{"formula": "Cd-substituted GaP (F-43m, Ga-site dopant fraction 6.25%, dopant concentration 1.5×10²¹ cm⁻³)", "case": "neutral dopants on a regular lattice, r2SCAN cell of the dopant-free crystal, SOC off", "xc": "LAK on r²SCAN geometries", "remark": "not checked against measurements", "ε_v − ε_F [eV]": 0.272, "distance of the Fermi level below the bottom of the conduction band [eV]": 2.438}
{"formula": "A-type La2O3", "case": "zinc at an interstitial site", "xc": "DD-RSH-CAM", "remark": "r2SCAN misplaces the host's 4f levels; a lower state may be missing; the host's gap may be too wide; this method missed its lab check", "(0/-) charge transition level below the CBM [eV]": 1.29, "(-/3-) charge transition level below the CBM [eV]": 0.85}
{"formula": "amorphous In-Ga-Zn oxide (In:Ga:Zn = 1:3:2)", "case": "O atom (of a hydroxyl; neighbours Ga at 1.86 Å (which has 4 O), Zn at 2.07 Å (5 O); H at 0.969 Å; 0.97 Å from the defect) at interstitial H (charge -1; as a hydroxyl; nearest metals Ga at 2.3 Å, Zn at 2.5 Å, Zn at 3.0 Å, In at 3.2 Å and Zn at 3.4 Å)", "xc": "LAK on r²SCAN geometries", "remark": "such values missed their lab check; a learned potential made the glass; metals trap two of the electrons, and in HSE06 such forms are almost never as stable as charge +1", "¹⁷O quadrupole coupling constant (C_Q) [MHz]": 7.47, "asymmetry parameter of the nuclear quadrupole interaction": 0.89}
{"formula": "hexagonal O1 Zn1", "sg": "P63mc", "case": "B4 structure, biaxial tension with ε_xx = ε_yy and σ_zz = 0, z ⊥ (0001)", "xc": "DFT (r2SCAN)", "min. phonon freq. (5.5% biaxial strain, small-supercell q-points, excl. Γ acoustic modes, imaginary if < 0) [THz]": 2.48}
{"formula": "vitreous SnO2", "case": "reaction Sn-O + CH3OH → Sn-OCH3 + H-O of one molecule with one Sn-O bond, post-reaction structure for one scissile bond (1.93 Å, chosen for a low TS), attacked Sn center bound to 5 O, leaving-group O to 2 Sn at 141° to the scissile bond", "xc": "r²SCAN+rVV10", "remark": "a learned potential made the glass; other bonds change too; the attacked bond doesn't fully break", "Bader charge on the attacked Sn atom [e]": 2.56, "QTAIM charge of the leaving O atom [e]": -1.31, "Bader charge on the O atom of the molecule [e]": -1.21, "atoms-in-molecules (AIM) net charge of the transferred hydrogen [e]": 0.65}
{"formula": "Ru2Al3", "sg": "I4/mmm", "case": "free-standing 1.09 nm thick (110) film, 5 atomic layers, 300 K, current along [1-1-1]", "xc": "DFT (r2SCAN)", "remark": "not checked against measurements", "Sharvin conductance per unit width [G₀/nm]": 5.48, "area-specific ballistic conductance G_bal/A [×10¹⁵ S/m²]": 0.390, "ballistic conductance per unit area normalised by its bulk value": 1.19, "bulk-normalized conductivity (CRTA, same τ as bulk)": 0.930}
{"formula": "InF3···HBr precursor complex on the gas-phase protolysis pathway to InBrF2 + HF", "case": "singlet spin state", "xc": "ωB97X-D3(BJ)", "r_H–F (bond formed during the reaction) [Å]": 2.30, "Mayer bond order of the H–F bond formed in the reaction": 0.02}
{"formula": "α-cristobalite SiO2(101) with 4.9 single silanols per nm²", "case": "surface O atom (bonded to Si, and to Ta of the adsorbate; 0.1 Å above the adsorbate-free surface's top heavy atom) beside the adsorbed product of the step O-Ta(NMe2)4* + NH3 → O-Ta(NH2)(NMe2)3* + HNMe2 (earlier: Ta(NMe2)5 binds at O-H and loses NMe2 as HNMe2), coverage 0.61 per nm²", "xc": "r²SCAN on r²SCAN+rVV10 geometries", "remark": "the product may have lower forms", "ground-state Bader charge of O [e]": -1.46, "Bader charge on core-ionised O, counting the hole's positive charge [e]": -0.85}
{"formula": "Mo(110) with no preadsorbed species", "case": "gain peak (mostly the rock of CH3 bonded to N) in the infrared difference spectrum (after less before, reacting groups only, field normal to the surface, 20 cm-1 line width) of the step SiMe3(NMe2) → SiMe3* + NMe2*, A_cell = 1.1 nm²", "xc": "r²SCAN+rVV10", "remark": "such values missed their lab check in r2SCAN+rVV10; the product may have lower forms", "band position (harmonic approximation) [cm⁻¹]": 1195}
{"formula": "bare (100)-oriented copper surface", "case": "surface Cu atom (bonded to 8 Cu, and to Sn of the adsorbate; level with the adsorbate-free surface's top heavy atom; one of 2 alike) beside reacted Sn(NMe2)4 (split into C6H18N3Sn (on Cu) and C2H6N (on Cu)), adsorbed at a surface density of 0.99 × 10¹⁴ per cm²", "xc": "r²SCAN on r²SCAN+rVV10 geometries", "remark": "other products may be lower", "ground-state Bader charge of Cu [e]": -0.06, "Bader charge on core-ionised Cu, counting the hole's positive charge [e]": 0.42, "spread of initial-state Cu 2p3/2 binding-energy shifts over like sites (maximum minus minimum) [eV]": 0.10}
{"formula": "vitreous GeSe", "case": "reaction Ge-Ge + H2S → Ge-SH + H-Ge of one molecule with one Ge-Ge bond, averaged over 3 representative bonds", "xc": "r²SCAN on r²SCAN+rVV10 geometries", "remark": "the same calculation in r2SCAN+rVV10 missed its lab check on reaction energies; a learned potential made the glass; many such bonds gave no path; at some sites the attacked bond doesn't fully break; at some sites it includes a lasting rearrangement of the glass", "energy of the product minus that of the free molecule plus the empty glass [eV]": 1.13}
{"formula": "vitreous Zn2SiO4", "case": "reaction Zn-O + HCl → Zn-Cl + H-O of one molecule with one Zn-O bond, product, typical 2 Å bond, attacked Zn [5 O], leaving O [4 Zn, 87°, 119° and 126° to the bond]", "xc": "r²SCAN+rVV10", "remark": "a learned potential made the glass; other bonds change too; the molecule falls apart with no barrier", "Bader charge on the attacked Zn atom [e]": 1.29, "QTAIM charge of the leaving O atom [e]": -1.28, "Bader charge on the Cl atom of the molecule [e]": -0.65, "atoms-in-molecules (AIM) net charge of the transferred hydrogen [e]": 0.62}
{"formula": "Ga1 P1", "case": "selenium atom occupying a phosphorus lattice site, ground-state configuration in each charge state", "xc": "DD-r²SCAN", "remark": "not checked against measurements", "ΔV_rel (q = +1, E_F = E_V) [Å3]": 7.4, "defect relaxation volume in charge state +1 at E_F = E_CBM [Å3]": 4.6, "∂E^f/∂ε_biax, (001) plane, tensile ε > 0, q = +1, E_F = VBM [meV/%]": -48, "formation energy strain slope, uniaxial tension ∥ [110], q = +1, E_F − E_VBM = 0 [meV/%]": -24}
{"formula": "Al_4 cluster on the bare CoSi2(111) surface, Si-Co-Si trilayer termination", "case": "most stable cluster geometry obtained, surface reaction not included", "xc": "r²SCAN+rVV10", "remark": "this method missed its lab check; the flat form isn't level", "cluster binding energy per atom vs. separated adatoms on the surface (positive = bound) [eV]": -0.47, "E_detach (one atom to an isolated adatom) [eV]": -0.07, "excess energy per atom relative to the bulk metal [eV]": -0.56, "mean adsorption energy per atom relative to free atoms (positive = exothermic) [eV]": 4.30, "dissociation energy into adsorbed 2-atom and 2-atom clusters [eV]": 1.13}
{"formula": "Al at the Cu(111)/W(110) coincidence interface", "case": "A = 1.11 nm² per solute, coincidence lattice of 10:8 surface meshes, azimuthal rotation 5.3°, W strained by -0.3% and -2.3%", "xc": "DFT (r2SCAN)", "remark": "this method missed its lab check; an idealized interface, with no sites tried inside the W; the conductor would break within itself first", "solute-induced change in the work of separation per solute atom in the Rice-Wang model, solute on the W side after fracture (negative = embrittling) [eV]": 0.48, "segregation-induced change in ideal work of fracture per unit area, solute ending up on the W fracture surface [J/m2]": 0.07}
{"formula": "GaN(10-10) with all outermost Ga and N atoms singly capped by F and H respectively", "case": "etch step *Ga + *NH2 + HF(g) → *Ga-F + NH3(g) (HF turning NH2 into NH3; once the site has reacted with 1 HF), 0.99 nm² slab model", "xc": "HSE06-D3(BJ)//r²SCAN+rVV10", "calculated band gap of the thin slab before the reaction step, including surface states [eV]": 3.86, "slab HOMO energy vs. vacuum before the reaction step [eV]": -8.99, "LUMO level of the slab before the etch step (E_vac = 0) [eV]": -5.13, "calculated electronic gap of the thin product slab (surface states included, no gas-phase products present) [eV]": 3.82, "position of the slab's highest occupied electronic level after the step and loss of any gaseous product (vacuum level set to zero) [eV]": -8.96, "lowest unoccupied orbital energy ε_LUMO of the slab relative to E_vac (post-step, any volatile product removed) [eV]": -5.14}